First-principles data

Ga5Al2As3Sb4 [R3m, No. 160] by PET-OMat-S (machine-learned potential) -> bulk modulus B0 51 GPa
intermetallic Ta2MoGa2 [P4/mbm, No. 127] by WC (remark: doubtful: it includes the strain energy of another functional's geometry) -> ΔEf -0.2 eV per atom
intermetallic CrRh4NiZn2 [P4/mmm, No. 123] by optB86b-vdW (remark: doubtful: it includes the strain energy of another functional's geometry) -> ΔEf -0.1 eV per atom
Pd2GeS6 [C2/m, No. 12] by TM (remark: doubtful: it includes the strain energy of another functional's geometry) -> ΔEf -0.3 eV per atom
sodium cadmium indium selenide NaCd2InSe4 [I-42m, No. 121] by GW (G₀W₀@PBE) -> computed electronic band gap 1.9 eV
Zr2OsCo [R-3m], +3% biaxial strain in the (110) plane by HISS (remark: not the ground state) -> density of states N(E) averaged over approximately EF ± 0.4 eV 0.382 states/eV per atom, largest on-site spin moment 1.877 μB
C8H12P4 [P-1, No. 2] by PBEsol+D3 (remark: doubtful) -> average electron effective mass 2.46 m0
platinum palladium silicide Pt2Pd3Si4 [P3m1, No. 156], at 5 GPa by HISS -> density of states N(E) averaged over approximately EF ± 0.2 eV 0.234 states/eV per atom
ZnHg2S2Se [C2] by HSE06@PBE -> computed Eg (direct) 1.665 eV
sodium lithium actinium phosphide NaLi2AcP2 [P-3m1, No. 164] by r²SCANh -> mean atomic volume 20 Å^3/atom
CuAg2VS3Se [Cm, No. 8] by DFT (PBEsol) -> ΔEf -0.4 eV per atom
intermetallic Co3NiCu2 [P4mm, No. 99] by DFT (PBEsol) -> unit-cell parameter a 2.459 Å, c 10.62 Å, density ρ 9.379 g/cm^3, average distance from each atom to its closest neighbor 2.432 Å, minimum distance from Cu to its nearest neighbors 2.459 Å, d_max from Cu to its first coordination shell 2.536 Å
sodium silver thallium sulfide Na2AgTl3S6 [C2/m, No. 12], +2.25% (001) biaxial strain by PBEsol+D3(BJ) (remark: doubtful: the gap is so narrow that the bands may be crossed or inverted) -> computed Eg (direct) 0.339 eV
zirconium palladium silicide Zr2PdSi2 [Immm, No. 71], at 6 GPa by v2-sregTM -> computed electronic band gap 0.0 eV
MgZn4STe4 [I-4m2, No. 119], uniaxial [110] strain of +3% by DFT (r2SCAN) -> computed Eg (direct) 1.750 eV
Ti2NbMn3 [P4/mmm], -2.25% uniaxial strain along [001] by DFT-LDA -> mean atomic volume 13 Å^3/atom